First-principles data

According to DFT-r2SCAN, monoclinic IrPTe [P2_1/c, monoclinic] has a cell volume per atom of 19.3 Å³/atom.

At the DFT-r2SCAN level, hexagonal Nb2Co3Ge [P6_3/mmc, hexagonal] shows a cell volume per atom of 12.9 Å³/atom.

At the DFT-PBEsol level, SrY2S3 [P-3m1] shows a cell volume per atom of 22.0 Å³/atom.

At the DFT-PBEsol level, trigonal MgYCuP2 [P3m1, trigonal] shows a cell volume per atom of 18.4 Å³/atom.